Within PET-OMat-S (machine-learned potential), Sc3AsTe (P21/m) is found to have a formation energy of -1.02 eV/atom. VSn2 (P6422) was studied in PET-OMat-S (machine-learned potential), where its formation energy equals 0.17 eV/atom. Within LDA, chalcopyrite AgInS2 (I-42d) (remark: doubtful: it includes the strain energy of another functional's geometry) is found to have a formation energy of -0.48 eV/atom. Within PBEsol, tetragonal BaMnRhP2 (I-4m2) is found to have a formation energy of -0.97 eV/atom.